Computed values

With r2SCAN, we obtain for monoclinic La4O4(O2)3 in C2/m a crystallographic density Dx of 5.52 g cm⁻³, an energy above the lowest-energy combination of other phases of 88 meV per atom and a cohesion energy of 5.76 eV/atom.